{"compound": "InAl3Ga2N6", "space_group": "Cm", "system": "-1.5% biaxial strain in the (001) plane", "method": "DFT-PBEsol", "remark": "without LO-TO splitting", "maximum zone-center phonon frequency (no LO-TO splitting) [cm⁻¹]": 762}
{"compound": "BaSrOsH6", "space_group": "F-43m", "method": "DFT (LDA)", "formation energy from the elements [eV/atom]": -0.69}
{"compound": "ZrSiP2", "space_group": "Pm", "method": "DFT-PBEsol", "remark": "without LO-TO splitting", "maximum zone-center phonon frequency (no LO-TO splitting) [cm⁻¹]": 498}
{"compound": "BaMg3Se4", "space_group": "P6_3/mmc", "method": "TASK", "electron effective mass m* [m₀]": 0.82}
{"compound": "ordered GaSe0.75S1.25", "space_group": "P1", "method": "DFT-PBEsol", "remark": "doubtful", "static dielectric constant ε0": 12.7}
{"compound": "MnGa4", "space_group": "Im-3m", "method": "r²SCAN+rVV10", "average volume per atom [Å³ per atom]": 17.1}
{"compound": "Ag2AlAsS4", "space_group": "P1", "method": "DFT-PBEsol", "lowest zone-center optical phonon frequency (negative if imaginary) [cm⁻¹]": 38.73, "average ε∞": 9.215, "zero-frequency electronic refractive index (directional average)": 3.036}
{"compound": "ZrSn2S3Se3", "space_group": "P3m1", "system": "+1.5% uniaxial strain along [11-20]", "method": "rVV10", "average volume per atom [Å³ per atom]": 25.2}
{"compound": "ilmenite TiFeO3", "space_group": "R-3", "method": "DFT-PBEsol", "near-Fermi-level density of states (DOS, window half-width ≈ 0.2 eV) [states/eV per atom]": 0.392, "spin polarization ratio near the Fermi energy [%]": -100, "maximum local spin moment [μ_B]": 3.445, "observed": "ordered moment = 4 μB (ilmenite, for Fe)"}
{"compound": "Nb2N2SO", "space_group": "P-1", "method": "DFT-r2SCAN", "ρ_calc [g/cm³]": 5.899, "avg. NN distance rNN [Å]": 2.076, "lattice constant a [Å]": 5.193, "b-axis lattice constant [Å]": 5.325, "unit cell dimension c [Å]": 5.449, "mean interatomic distance between oxygen and its 3 nearest neighbouring atoms [Å]": 2.138}
{"compound": "LaAlF6", "space_group": "Fm-3m", "method": "TM", "average volume per atom [Å³ per atom]": 17.7}
{"compound": "Ba4O3", "space_group": "P-43m", "system": "+1.2% biaxial strain in the (111) plane", "method": "MACE-MPA-0 (machine-learned potential)", "remark": "without LO-TO splitting", "maximum zone-center phonon frequency (no LO-TO splitting) [cm⁻¹]": 293}
{"compound": "MgTeO4", "space_group": "I-4", "method": "SevenNet-0 (machine-learned potential)", "average volume per atom [Å³ per atom]": 22.9}
{"compound": "Cu2HgO4", "space_group": "I41/amd", "method": "DFT-PBEsol", "second-order elastic constant C13 [GPa]": 37.64, "second-order elastic constant C33 [GPa]": 58.91, "second-order elastic constant C44 [GPa]": 15.06, "VRH Poisson's ratio": 0.380, "vL (polycrystal) [km/s]": 3.292, "polycrystalline transverse sound velocity [km/s]": 1.450}
{"compound": "LaGaSe2", "space_group": "P21", "system": "+2% biaxial strain in the (001) plane", "method": "B1WC", "calculated minimum direct energy gap [eV]": 1.515}
{"compound": "InAu2Sb", "space_group": "R-3m", "system": "+2.4% uniaxial strain along [1-100]", "method": "DFT-r2SCAN", "average lateral strain [%]": -0.938}
{"compound": "VNiIrPt", "space_group": "Pmmm", "method": "DFT-r2SCAN", "remark": "doubtful", "bulk modulus [GPa]": 268}
{"compound": "Zr2GaSi2", "space_group": "C2/c", "method": "PET-OMat-S (machine-learned potential)", "bulk modulus [GPa]": 118}
{"compound": "W2GaC", "space_group": "P6_3/mmc", "method": "DFT-PBEsol", "average volume per atom [Å³ per atom]": 13.1}
{"compound": "ordered Ga0.5Al0.5As", "space_group": "Pmn2_1", "method": "PET-OMat-S (machine-learned potential)", "average lattice thermal conductivity at 300 K [W/(m·K)]": 29.45, "orientation-averaged phonon thermal conductivity at 300 K for isotopically pure material [W/(m·K)]": 29.82, "observed": "Ga0.5Al0.5As (alloy, F-43m): thermal conductivity = 11 W/(m K) (alloy)"}
{"compound": "SrGa2", "space_group": "P6/mmm", "method": "OFR2", "average volume per atom [Å³ per atom]": 25.0}
{"compound": "HfSH2", "space_group": "R3m", "method": "PET-OMAD-S (machine-learned potential)", "average volume per atom [Å³ per atom]": 10.6}
{"compound": "NiAs-type AlP", "space_group": "P6_3/mmc", "system": "at 4 GPa", "method": "DFT (LDA)", "remark": "without LO-TO splitting", "maximum zone-center phonon frequency (no LO-TO splitting) [cm⁻¹]": 460}
{"compound": "RbRaF6", "space_group": "Pm-3", "method": "DFT-PBEsol", "VRH Poisson's ratio": 0.310, "vL (polycrystal) [km/s]": 3.011, "polycrystalline transverse sound velocity [km/s]": 1.580, "Debye temperature from elastic wave velocities [K]": 203.4}